DFT results

Calculations on the band of the bend of OH bonded to Si (mixed with the rock of CH3 bonded to N; the higher in wavenumber of 2 such; one mode per cell) at the reacting site after the step Hf-O-H* + SiH(NMe2)3 → Hf-O-SiH(NMe2)2* + HNMe2 (earlier: HfCl4 binds at O-H and loses Cl as HCl, then H2O replaces the grafted group's Cl with OH, releasing HCl (three times)) on α-cristobalite SiO2(101) with a single-silanol density of 4.9 nm⁻² (cell area 1.6 nm²) with r²SCAN+rVV10 (remark: not checked against measurements; the product may have lower forms) yield an IR band intensity per simulation cell (electric field along the surface normal) of 31 km/mol.